Sc in place of one Co atom in the top plane of the ferromagnetic Co(0001) surface; rev-vdW-DF2; height of Sc above the clean surface's top atoms 0.73 Å; displacement of Sc from the lattice site 0.73 Å; distance from Sc to the nearest Co 2.63 Å; Bader charge of Sc 1.30 e; change in the slab's magnetic moment -3.5 μB; largest displacement of a host atom 0.06 Å
one Sc atom replacing one Si atom 4.1 Å under the Si-terminated (101̄2) face of NbSi₂; rev-vdW-DF2; height of Sc above the clean surface's top atoms -4.04 Å; displacement of Sc from the lattice site 0.11 Å; distance from Sc to the nearest Si 2.69 Å; distance from Sc to the nearest Nb 2.80 Å; Bader charge of Sc 1.24 e; largest displacement of a host atom 0.32 Å